At the rev-vdW-DF2//r²SCAN+rVV10 level, bis(tert-butylimido)bis(dimethylamido)molybdenum adsorbed on a full inhibitor layer of (dimethylamino)trimethylsilane (bound by SiMe3(NMe2) → SiC5H14N* + ½ H2; 2.0 per nm²), less one molecule per cell, on bare (110) face of tungsten (simulation cell cross-section 1.48 nm²) (remark: not checked against measurements; the inhibitors move aside, over an unknown barrier) shows a molecular adsorption energy, E(surface + molecule) − E(surface) − E(molecule) of -2.78 eV.
At the optB88-vdW//r²SCAN+rVV10 level, AlCl3 adsorbed on a full inhibitor layer of (dimethylamino)trimethylsilane (bound by SiMe3(NMe2) → SiC5H14N* + ½ H2; 1.9 per nm²) on bare (0001) face of ruthenium (simulation cell cross-section 1.57 nm²) (remark: not checked against measurements; the inhibitors move aside, over an unknown barrier) shows a molecular adsorption energy, E(surface + molecule) − E(surface) − E(molecule) of -1.48 eV.